First-principles data

According to optPBE-vdW, CuSiTe3 (R-3, rhombohedral) has an electronic density of states near the Fermi level (within about 0.4 eV) of 0.655 states/eV per atom. According to HSE06, Hg3Mn3Se4Te2 (P3m1) (remark: not the ground state) has an electronic density of states near the Fermi level (within about 0.4 eV) of 0.025 states/eV per atom, a spin polarisation in the vicinity of the Fermi level of 83.68 % and a highest spin magnetic moment among all atomic sites of 4.593 μ_B. At the SCAN+rVV10 level, Hf6TeSe3 (Amm2) shows an electronic density of states near the Fermi level (within about 0.4 eV) of 0.382 states/eV per atom and an enthalpy of mixing ΔH_mix from the I4/mmm end members Hf3Te2 and Hf3Se2 of 7.999 meV atom⁻¹. According to r2SCAN+rVV10, ordered NbAs0.125P0.875 (Cmm2, orthorhombic) (at 3 GPa) has an electronic density of states near the Fermi level (within about 0.4 eV) of 0.214 states/eV per atom. According to PBEsol, AgBSe2 (C2/m) has an electronic density of states near the Fermi level (within about 0.4 eV) of 0.283 states/eV per atom, a G_Hill of 19.69 GPa, an isotropic Young's modulus in the Voigt–Reuss–Hill (VRH) scheme of 52.09 GPa, a maximum zone-centre phonon frequency ω_max of the modelled cell of 995.5 1/cm, a ν (Hill average) of 0.323 and a longitudinal wave velocity of the polycrystalline aggregate of 3.589 km s⁻¹. At the LAK level, Fe2Al (P-3m1, trigonal) shows an electronic density of states near the Fermi level (within about 0.4 eV) of 0.350 states/eV per atom, a spin polarisation in the vicinity of the Fermi level of -10.42 % and a highest spin magnetic moment among all atomic sites of 2.639 μ_B. According to r2SCAN+rVV10, NbRu5 (Cmmm) has an electronic density of states near the Fermi level (within about 0.4 eV) of 0.979 states/eV per atom. According to MS-B86bl, Ti2Cd (C2/m, monoclinic) (remark: doubtful: the average over energy may be far from the value at the Fermi level itself, and can even change the other way) has an electronic density of states near the Fermi level (within about 0.4 eV) of 0.791 states/eV per atom.